Relaxed structures from a DFT study of interstitial C near the interface of nitrided SiO2 on 4H-SiC(11-20)

They can include metastable forms and reference structures, such as a clean host or a free molecule. Learned potentials proposed many of the starting structures, and made any amorphous part.

A periodic cell (C69H4N12O60Si107, charge +1, net moment 1 μB), relaxed in HSE06:
252
Lattice="10.6618 0 0 0 10.0772 0 0.2082 1.0451 27.3764" pbc="T T T"
Si 9.626 5.408 0.545
Si 2.658 0.078 0.617
C 2.76 2.028 0.561
Si 8.021 0.382 0.724
Si 6.209 7.802 0.714
C 6.312 9.674 0.724
Si 1.054 2.771 0.765
Si 6.277 2.831 0.798
Si 4.62 5.262 0.828
Si 0.934 7.775 0.81
N 7.862 2.131 0.921
N 6.229 4.578 0.931
N 4.646 7.011 0.938
N 10 7.082 0.908
N 1.015 9.543 0.881
N 1.373 4.504 1.016
C 0.042 2.088 2.148
C 8.944 4.641 2.125
Si 0.089 0.186 2.196
Si 5.4 0.241 2.223
Si 3.618 2.716 2.24
Si 8.908 2.75 2.184
Si 7.166 5.261 2.236
C 7.22 7.147 2.158
Si 3.691 7.742 2.244
Si 8.987 7.779 2.204
C 3.646 9.633 2.15
C 8.975 9.678 2.155
C 5.37 2.121 2.262
C 3.682 4.619 2.307
C 1.911 7.161 2.271
Si 1.986 5.328 2.391
Si 2.741 0.196 3.732
Si 8.089 0.229 3.747
C 2.712 2.098 3.742
Si 9.846 5.279 3.726
C 6.309 9.674 3.743
C 8.088 2.132 3.759
Si 0.945 2.729 3.753
Si 6.296 2.745 3.785
C 0.958 4.627 3.773
C 6.332 4.637 3.798
Si 4.566 5.259 3.83
C 4.55 7.157 3.796
C 9.855 7.174 3.757
Si 0.978 7.793 3.795
Si 6.325 7.784 3.753
C 0.956 9.677 3.762
Si 0.077 0.227 5.306
Si 5.415 0.223 5.29
C 0.069 2.12 5.286
C 5.401 2.118 5.299
Si 3.623 2.736 5.3
Si 8.96 2.749 5.303
C 3.631 4.627 5.32
C 8.976 4.639 5.274
Si 1.855 5.263 5.331
Si 7.205 5.27 5.321
C 1.866 7.157 5.309
C 7.203 7.163 5.287
Si 3.646 7.784 5.318
Si 8.972 7.788 5.303
C 3.634 9.671 5.277
C 8.966 9.675 5.283
C 2.734 2.119 6.83
C 8.067 2.126 6.83
Si 0.961 2.743 6.835
Si 6.291 2.748 6.838
C 0.963 4.63 6.84
C 6.3 4.637 6.839
Si 9.855 5.269 6.83
C 4.528 7.16 6.844
C 9.86 7.162 6.828
Si 0.971 7.786 6.844
Si 6.303 7.787 6.829
C 0.966 9.674 6.836
C 6.297 9.674 6.819
Si 2.741 10.304 6.83
Si 8.073 10.308 6.829
Si 4.523 5.265 6.856
C 0.067 2.12 8.361
C 5.397 2.125 8.357
Si 3.623 2.747 8.378
Si 8.954 2.747 8.375
C 3.627 4.636 8.374
C 8.959 4.635 8.359
Si 1.853 5.267 8.378
Si 7.186 5.271 8.375
C 1.861 7.161 8.362
C 7.193 7.163 8.352
Si 3.635 7.788 8.381
Si 8.966 7.787 8.365
C 3.628 9.677 8.363
C 8.962 9.675 8.359
Si 0.075 10.305 8.382
Si 5.405 10.309 8.358
C 2.726 2.124 9.913
C 8.057 2.125 9.906
Si 0.948 2.743 9.908
Si 6.282 2.753 9.895
C 0.955 4.631 9.898
C 6.291 4.641 9.9
Si 4.518 5.271 9.908
Si 9.842 5.265 9.904
C 4.53 7.167 9.909
C 9.859 7.159 9.887
Si 0.973 7.785 9.898
Si 6.305 7.791 9.89
C 0.963 9.674 9.922
C 6.295 9.678 9.878
Si 2.738 10.306 9.913
Si 8.071 10.309 9.901
C 5.394 2.138 11.416
C 10.715 2.118 11.433
C 3.634 4.647 11.434
C 8.938 4.631 11.44
Si 1.849 5.258 11.431
Si 7.167 5.277 11.44
C 1.869 7.164 11.41
C 7.195 7.172 11.411
Si 8.98 7.79 11.423
C 8.954 9.682 11.433
Si 5.412 10.315 11.411
Si 8.933 2.736 11.461
Si 3.606 2.755 11.459
Si 3.648 7.789 11.455
C 3.626 9.686 11.451
Si 10.73 10.299 11.475
C 9.906 7.162 12.944
C 6.306 9.684 12.942
C 2.675 2.137 13.029
C 8.029 2.119 13.03
Si 0.9 2.712 13.001
Si 6.261 2.763 12.973
C 0.942 4.615 12.966
C 6.279 4.653 13.01
Si 4.495 5.282 12.995
Si 9.857 5.276 12.951
C 4.569 7.164 13.016
Si 1.01 7.781 12.963
Si 6.334 7.789 12.969
Si 2.715 10.33 12.995
Si 8.081 10.291 13.001
C 0.961 9.669 13.066
N 5.227 2.134 14.239
N 2.029 7.097 14.22
N 10.581 1.996 14.304
N 3.5 4.618 14.297
N 7.342 7.129 14.257
N 9.02 9.57 14.328
Si 1.894 5.365 14.395
Si 8.95 7.809 14.418
Si 5.349 10.45 14.354
Si 9.003 2.76 14.524
Si 3.65 2.868 14.461
C 9.01 4.663 14.534
Si 7.254 5.375 14.458
Si 3.596 7.818 14.478
C 3.655 9.682 14.466
Si 10.603 10.324 14.548
H 3.15 10.042 15.371
O 6.331 10.103 15.571
O 0.93 5.154 15.708
O 9.659 7.108 15.724
H 8.426 2.264 15.79
O 6.465 4.938 15.796
Si 9.996 5.502 15.897
O 4.158 7.335 15.921
O 3.147 2.525 15.986
O 0.435 9.899 16.064
O 4.148 4.681 17.105
Si 5.728 5.05 17.212
Si 6.376 10.022 17.151
Si 3.324 3.327 17.402
O 9.562 5.071 17.391
Si 4.627 7.594 17.443
O 5.14 9.111 17.636
O 7.776 9.381 17.56
O 6.377 1.421 17.749
Si 0.523 9.963 17.695
O 5.828 6.559 17.758
O 0.42 1.431 18.115
O 1.891 3.578 18.076
O 6.393 3.999 18.233
O 1.926 9.378 18.233
O 4.201 2.516 18.503
O 3.432 7.324 18.495
O 10.063 9.162 18.557
Si 5.808 2.571 18.696
Si 0.93 2.662 19
Si 9.857 5.006 18.972
Si 8.512 9.3 18.982
Si 2.701 8.488 19.339
O 10.284 3.513 19.407
O 0.415 6.001 19.371
O 7.869 8.02 19.718
O 8.579 5.477 19.856
O 3.864 9.356 20.044
O 8.239 10.577 19.951
O 6.285 2.327 20.202
O 1.76 2.192 20.301
O 1.733 7.898 20.503
Si 8.371 6.855 20.691
Si 0.604 6.786 20.773
Si 7.169 1.2 20.947
O 9.82 7.375 21.232
Si 4.502 9.825 21.439
O 6.095 10.148 21.433
O 3.737 1.111 21.812
Si 2.323 1.862 21.756
O 7.329 6.63 21.896
O 0.963 5.768 21.992
O 8.003 1.965 22.116
O 1.188 0.969 22.502
O 4.169 8.653 22.502
O 2.604 3.186 22.654
O 9.59 4.157 22.666
O 6.891 4.218 22.835
Si 8.226 3.302 23.007
Si 6.68 5.8 23.126
Si 10.757 5.164 23.217
O 5.16 6.339 23.402
Si 4.792 7.894 23.768
O 10.1 6.311 24.133
O 6.197 8.6 24.065
Si 0.952 10.868 24.085
Si 2.27 3.395 24.213
O 1.134 4.524 24.278
O 10.044 10.815 24.384
O 7.495 6.026 24.506
O 8.453 2.842 24.557
O 1.737 9.576 24.619
O 8.717 8.317 24.846
O 1.615 2.06 24.854
Si 8.843 6.722 25.02
O 7.45 10.589 25.004
O 3.554 3.762 25.118
O 3.841 8.137 25.07
Si 7.29 9.004 25.139
Si 8.796 1.386 25.158
Si 2.756 9.11 25.771
H 0.976 5.814 26.352
Si 4.059 3.959 26.63
O 8.957 6.314 26.583
O 6.878 8.444 26.597
O 3.366 10.391 26.629
O 9.125 1.335 26.742
O 5.608 3.456 26.843
O 1.865 8.27 26.839
O 4.101 5.575 26.928
H 5.979 11.066 27.211
C 0.703 5.4 27.328

A periodic cell (C69H4N12O60Si107, charge +1, net moment 1 μB), relaxed in HSE06:
252
Lattice="10.6618 0 0 0 10.0772 0 0.2082 1.0451 27.3764" pbc="T T T"
C 0.417 4.524 0.006
C 2.807 1.983 0.537
Si 9.593 5.49 0.523
Si 2.676 0.048 0.612
Si 8.026 0.391 0.727
Si 6.206 7.807 0.712
C 6.317 9.68 0.728
Si 6.296 2.838 0.797
Si 4.625 5.257 0.828
Si 0.915 7.787 0.801
N 7.881 2.143 0.92
Si 1.186 2.756 0.863
N 1.436 4.459 0.91
N 6.234 4.579 0.942
N 4.646 7.005 0.937
N 9.961 7.155 0.903
N 1.024 9.551 0.882
C 0.069 2.095 2.15
C 8.947 4.67 2.121
Si 0.1 0.188 2.199
Si 5.404 0.236 2.227
Si 8.926 2.778 2.175
Si 7.169 5.27 2.244
C 1.893 7.135 2.249
C 7.215 7.159 2.162
Si 3.681 7.722 2.24
Si 8.976 7.808 2.216
C 3.65 9.617 2.154
C 8.979 9.702 2.165
C 5.388 2.119 2.261
Si 3.649 2.725 2.261
C 3.675 4.619 2.306
Si 1.95 5.285 2.35
Si 2.746 0.19 3.733
C 2.722 2.095 3.745
Si 9.844 5.286 3.724
C 6.314 9.68 3.748
Si 8.094 0.245 3.751
C 8.103 2.147 3.755
Si 0.957 2.737 3.775
Si 6.308 2.753 3.788
C 0.957 4.626 3.774
C 6.331 4.643 3.802
Si 4.561 5.259 3.828
C 4.545 7.155 3.796
C 9.852 7.181 3.759
Si 0.978 7.783 3.787
Si 6.321 7.788 3.755
C 0.962 9.672 3.762
Si 0.082 0.225 5.308
Si 5.419 0.226 5.293
C 0.073 2.118 5.292
C 5.41 2.121 5.3
Si 3.631 2.738 5.306
Si 8.965 2.757 5.305
C 3.632 4.626 5.321
C 8.978 4.645 5.277
Si 1.856 5.263 5.327
Si 7.206 5.274 5.324
C 1.866 7.157 5.306
C 7.202 7.167 5.288
Si 3.646 7.783 5.318
Si 8.972 7.792 5.306
C 3.638 9.672 5.279
C 8.968 9.681 5.285
C 2.739 2.12 6.832
C 8.072 2.129 6.832
Si 0.966 2.746 6.84
Si 6.296 2.752 6.841
C 0.966 4.633 6.841
C 6.302 4.64 6.842
Si 9.858 5.273 6.832
C 4.529 7.162 6.845
C 9.861 7.166 6.83
Si 0.973 7.787 6.843
Si 6.304 7.79 6.831
C 0.97 9.675 6.838
C 6.301 9.677 6.822
Si 2.744 10.304 6.832
Si 8.076 10.312 6.831
Si 4.525 5.267 6.857
C 0.071 2.122 8.363
C 5.401 2.128 8.359
Si 3.627 2.749 8.381
Si 8.958 2.75 8.377
C 3.629 4.638 8.376
C 8.962 4.639 8.361
Si 1.855 5.269 8.379
Si 7.189 5.274 8.377
C 1.863 7.163 8.362
C 7.195 7.166 8.354
Si 3.637 7.79 8.382
Si 8.968 7.789 8.367
C 3.631 9.679 8.365
C 8.965 9.678 8.361
Si 0.078 10.307 8.384
Si 5.408 10.312 8.36
C 2.729 2.126 9.915
C 8.061 2.128 9.908
Si 0.952 2.745 9.91
Si 6.286 2.756 9.897
C 0.958 4.634 9.9
C 6.294 4.644 9.902
Si 4.521 5.274 9.91
Si 9.845 5.267 9.907
C 4.532 7.17 9.911
C 9.861 7.162 9.889
Si 0.976 7.787 9.898
Si 6.307 7.794 9.892
C 0.966 9.676 9.924
C 6.298 9.681 9.881
Si 2.741 10.308 9.915
Si 8.074 10.312 9.902
C 5.397 2.141 11.418
C 10.718 2.121 11.435
C 8.941 4.633 11.442
C 3.637 4.65 11.435
Si 1.852 5.261 11.433
Si 7.17 5.28 11.442
C 1.871 7.167 11.411
C 7.198 7.175 11.413
Si 8.983 7.793 11.424
C 8.957 9.685 11.435
Si 5.415 10.317 11.412
Si 8.936 2.739 11.463
Si 3.609 2.758 11.461
Si 3.65 7.792 11.457
C 3.629 9.689 11.452
Si 10.733 10.302 11.476
C 9.908 7.164 12.945
C 6.309 9.687 12.943
C 2.678 2.139 13.031
C 8.032 2.122 13.032
Si 0.903 2.715 13.003
Si 6.264 2.766 12.975
C 0.945 4.618 12.967
C 6.282 4.656 13.012
Si 4.498 5.285 12.997
Si 9.86 5.278 12.954
C 4.572 7.167 13.019
Si 1.013 7.783 12.964
Si 6.337 7.792 12.971
Si 2.717 10.333 12.997
Si 8.084 10.294 13.002
C 0.964 9.672 13.067
N 5.23 2.137 14.24
N 2.031 7.1 14.221
N 10.584 1.998 14.306
N 3.503 4.621 14.299
N 7.345 7.132 14.259
N 9.022 9.573 14.329
Si 1.898 5.368 14.396
Si 8.953 7.812 14.42
Si 5.35 10.453 14.355
Si 9.006 2.763 14.526
Si 3.653 2.871 14.462
C 9.014 4.666 14.538
Si 7.257 5.378 14.46
Si 3.598 7.821 14.481
C 3.656 9.685 14.467
Si 10.605 10.326 14.548
H 3.152 10.046 15.373
O 6.331 10.105 15.573
O 0.934 5.157 15.71
O 9.663 7.112 15.726
H 8.429 2.267 15.792
O 6.467 4.941 15.799
Si 10 5.506 15.901
O 4.155 7.34 15.927
O 3.15 2.528 15.987
O 0.436 9.898 16.064
O 4.149 4.686 17.106
Si 5.73 5.053 17.213
Si 6.376 10.026 17.153
Si 3.325 3.332 17.402
O 9.573 5.081 17.398
Si 4.627 7.598 17.448
O 5.141 9.115 17.641
O 7.777 9.388 17.561
Si 0.524 9.962 17.694
O 6.375 1.425 17.75
O 5.83 6.563 17.759
O 0.427 1.431 18.111
O 1.89 3.583 18.073
O 6.393 4.003 18.235
O 1.923 9.37 18.23
O 4.2 2.522 18.506
O 3.438 7.326 18.507
O 10.062 9.166 18.558
Si 5.807 2.575 18.698
Si 0.932 2.664 18.996
Si 9.862 5.006 18.979
Si 8.511 9.303 18.983
Si 2.699 8.49 19.345
O 10.281 3.508 19.403
O 0.423 5.99 19.395
O 7.87 8.02 19.714
O 8.581 5.477 19.857
O 3.854 9.372 20.044
O 8.235 10.577 19.955
O 6.284 2.33 20.204
O 1.765 2.198 20.295
O 1.732 7.9 20.51
Si 8.37 6.856 20.689
Si 0.604 6.788 20.791
Si 7.166 1.202 20.951
O 9.815 7.376 21.238
Si 4.494 9.832 21.442
O 6.088 10.153 21.436
O 3.732 1.118 21.822
Si 2.319 1.871 21.754
O 7.319 6.633 21.887
O 0.962 5.787 22.026
O 8.004 1.967 22.118
O 1.177 0.983 22.497
O 4.151 8.654 22.495
O 2.595 3.2 22.649
O 9.594 4.16 22.673
O 6.889 4.219 22.823
Si 8.226 3.306 23.006
Si 6.668 5.8 23.113
Si 10.752 5.17 23.242
O 5.146 6.338 23.381
Si 4.77 7.888 23.758
O 6.163 8.613 24.066
Si 0.948 10.872 24.08
Si 2.277 3.393 24.212
O 10.082 6.295 24.172
O 1.134 4.521 24.301
O 10.041 10.822 24.385
O 7.47 6.028 24.496
O 8.451 2.85 24.558
O 1.734 9.577 24.601
O 8.688 8.326 24.808
O 1.623 2.058 24.851
Si 8.807 6.735 25.024
O 7.439 10.602 24.991
O 3.568 3.753 25.113
O 3.813 8.109 25.059
Si 7.269 9.017 25.126
Si 8.789 1.391 25.156
Si 2.738 9.092 25.759
H 0.803 5.219 26.357
Si 4.096 3.956 26.616
O 8.87 6.372 26.596
O 6.867 8.465 26.589
O 3.37 10.361 26.622
O 9.118 1.334 26.739
O 5.641 3.45 26.835
O 1.827 8.276 26.825
O 4.145 5.565 26.91
H 5.986 11.076 27.216

A periodic cell (C69H4N12O60Si107), relaxed in HSE06:
252
Lattice="10.6618 0 0 0 10.0772 0 0.2082 1.0451 27.3764" pbc="T T T"
Si 9.642 5.383 0.517
Si 2.658 0.082 0.618
C 2.768 2.015 0.56
Si 8.023 0.382 0.736
Si 6.205 7.798 0.717
C 6.315 9.67 0.734
Si 6.286 2.827 0.807
Si 1.086 2.855 0.781
Si 4.619 5.248 0.842
Si 0.925 7.765 0.816
N 7.872 2.128 0.93
N 1.474 4.516 0.931
N 6.236 4.569 0.95
N 4.647 7.002 0.944
N 9.989 7.088 0.906
N 1.019 9.541 0.885
C 8.949 4.646 2.136
Si 0.1 0.2 2.192
Si 5.399 0.238 2.228
C 0.064 2.099 2.157
Si 3.62 2.72 2.236
Si 8.933 2.759 2.183
Si 7.18 5.255 2.244
C 7.222 7.146 2.161
Si 3.681 7.725 2.245
Si 8.995 7.774 2.196
C 3.648 9.621 2.155
C 8.983 9.68 2.161
C 5.375 2.115 2.271
C 3.69 4.616 2.328
Si 1.954 5.279 2.33
C 1.907 7.142 2.27
Si 2.743 0.194 3.729
Si 8.096 0.23 3.744
C 2.718 2.094 3.748
Si 9.858 5.273 3.721
Si 6.327 7.779 3.75
C 6.315 9.671 3.749
C 8.097 2.131 3.763
Si 0.949 2.737 3.752
Si 6.305 2.745 3.785
C 0.967 4.629 3.789
C 6.339 4.636 3.811
Si 4.568 5.25 3.829
C 4.554 7.151 3.802
C 9.858 7.171 3.761
Si 0.984 7.781 3.785
C 0.961 9.671 3.765
Si 0.084 0.226 5.301
Si 5.419 0.221 5.288
C 0.076 2.117 5.295
C 5.407 2.115 5.305
Si 3.627 2.734 5.295
Si 8.968 2.748 5.301
C 3.636 4.623 5.33
C 8.983 4.638 5.283
Si 1.857 5.257 5.323
Si 7.213 5.266 5.321
C 1.87 7.154 5.314
C 7.208 7.16 5.292
Si 3.649 7.779 5.314
Si 8.979 7.784 5.298
C 3.639 9.668 5.281
C 8.971 9.673 5.287
C 2.74 2.117 6.835
C 8.072 2.124 6.836
Si 0.966 2.742 6.834
Si 6.296 2.747 6.836
C 6.305 4.636 6.847
Si 9.863 5.266 6.828
C 4.533 7.158 6.849
C 9.865 7.16 6.832
Si 0.977 7.783 6.839
Si 6.308 7.784 6.825
C 0.971 9.671 6.84
C 6.302 9.672 6.824
Si 2.746 10.302 6.826
Si 8.078 10.306 6.825
C 0.971 4.63 6.85
Si 4.527 5.262 6.854
C 0.073 2.119 8.367
C 5.402 2.123 8.362
Si 3.627 2.745 8.375
Si 8.959 2.745 8.373
C 3.632 4.634 8.381
C 8.965 4.634 8.365
Si 1.857 5.265 8.377
Si 7.192 5.269 8.374
C 1.866 7.159 8.367
C 7.198 7.161 8.356
Si 3.64 7.786 8.378
Si 8.972 7.784 8.361
C 3.633 9.675 8.367
C 8.967 9.674 8.363
Si 0.08 10.304 8.379
Si 5.409 10.307 8.355
C 2.731 2.123 9.917
C 8.062 2.124 9.91
Si 0.952 2.742 9.907
Si 6.286 2.752 9.893
C 0.96 4.631 9.905
C 6.296 4.64 9.905
Si 4.523 5.27 9.907
Si 9.847 5.263 9.903
C 4.535 7.166 9.914
C 9.864 7.158 9.891
Si 0.979 7.783 9.895
Si 6.31 7.789 9.888
C 0.968 9.672 9.926
C 6.299 9.677 9.882
Si 2.743 10.304 9.911
Si 8.075 10.307 9.898
C 5.398 2.137 11.42
C 10.719 2.118 11.437
C 3.639 4.647 11.438
C 8.943 4.63 11.444
Si 1.854 5.257 11.431
Si 7.171 5.276 11.439
C 1.873 7.164 11.414
C 7.2 7.172 11.414
Si 8.985 7.789 11.421
C 8.958 9.681 11.436
Si 5.416 10.314 11.408
Si 8.936 2.736 11.459
Si 3.61 2.755 11.457
Si 3.652 7.789 11.453
C 3.63 9.685 11.453
Si 10.734 10.298 11.473
C 9.91 7.161 12.946
C 6.309 9.684 12.943
C 2.678 2.136 13.032
C 8.032 2.118 13.033
Si 0.903 2.712 13.001
Si 6.264 2.762 12.973
C 0.946 4.615 12.97
C 6.283 4.652 13.014
Si 4.498 5.281 12.995
Si 9.861 5.275 12.951
C 4.574 7.164 13.02
Si 1.015 7.78 12.963
Si 6.339 7.788 12.968
Si 2.718 10.329 12.994
Si 8.085 10.291 12.999
C 0.965 9.669 13.07
N 5.23 2.134 14.242
N 2.032 7.097 14.224
N 10.585 1.996 14.308
N 3.504 4.618 14.301
N 7.345 7.13 14.26
N 9.023 9.57 14.33
Si 1.898 5.365 14.396
Si 8.954 7.809 14.417
Si 5.351 10.45 14.351
Si 9.007 2.76 14.523
Si 3.652 2.868 14.459
C 9.014 4.663 14.537
Si 7.258 5.375 14.458
Si 3.6 7.818 14.477
C 3.657 9.682 14.467
Si 10.605 10.324 14.548
H 3.153 10.042 15.372
O 6.33 10.101 15.571
O 0.934 5.156 15.711
O 9.662 7.109 15.726
H 8.431 2.266 15.792
O 6.468 4.942 15.8
Si 9.999 5.503 15.897
O 4.158 7.337 15.924
O 3.148 2.526 15.987
O 0.432 9.905 16.069
O 4.146 4.684 17.106
Si 5.727 5.052 17.212
Si 6.375 10.025 17.151
Si 3.321 3.33 17.401
O 9.567 5.075 17.393
Si 4.625 7.596 17.446
O 5.143 9.112 17.64
O 7.778 9.393 17.56
O 6.369 1.425 17.745
Si 0.521 9.967 17.698
O 5.824 6.56 17.762
O 0.425 1.434 18.124
O 1.888 3.583 18.074
O 6.389 4 18.233
O 1.922 9.375 18.231
O 4.196 2.52 18.503
O 3.429 7.326 18.498
O 10.059 9.169 18.561
Si 5.803 2.572 18.697
Si 0.932 2.669 19.008
Si 9.857 5.013 18.976
Si 8.507 9.305 18.986
Si 2.697 8.491 19.343
O 10.282 3.518 19.405
O 0.414 6.006 19.379
O 7.856 8.022 19.708
O 8.575 5.485 19.85
O 3.86 9.362 20.039
O 8.233 10.581 19.954
O 6.28 2.327 20.2
O 1.765 2.21 20.307
O 1.726 7.904 20.503
Si 8.359 6.861 20.689
Si 0.591 6.796 20.783
Si 7.162 1.203 20.954
O 9.805 7.395 21.219
Si 4.494 9.826 21.442
O 6.088 10.149 21.427
O 3.733 1.114 21.804
Si 2.323 1.875 21.768
O 7.312 6.631 21.884
O 0.938 5.787 22.005
O 7.995 1.973 22.115
O 1.181 0.983 22.501
O 4.153 8.65 22.491
O 2.62 3.193 22.662
O 9.579 4.163 22.66
O 6.88 4.223 22.823
Si 8.217 3.311 23.013
Si 6.664 5.805 23.124
Si 10.738 5.172 23.236
O 5.142 6.345 23.382
Si 4.773 7.896 23.768
O 6.173 8.614 24.051
Si 0.947 10.877 24.09
Si 2.279 3.404 24.226
O 10.066 6.302 24.152
O 1.134 4.524 24.262
O 10.037 10.831 24.376
O 7.472 6.032 24.497
O 8.445 2.85 24.557
O 1.738 9.586 24.606
O 8.688 8.326 24.809
O 1.615 2.068 24.85
Si 8.81 6.735 25.044
O 7.438 10.603 24.974
O 3.563 3.764 25.124
O 3.822 8.139 25.06
Si 7.27 9.018 25.128
Si 8.786 1.391 25.16
Si 2.744 9.115 25.776
H 0.958 5.627 26.301
Si 4.069 3.956 26.647
O 8.861 6.38 26.606
O 6.852 8.47 26.582
O 3.367 10.392 26.622
O 9.108 1.322 26.738
O 1.847 8.285 26.83
O 5.621 3.437 26.851
O 4.17 5.571 26.905
H 5.981 11.067 27.224
C 0.623 5.437 27.319
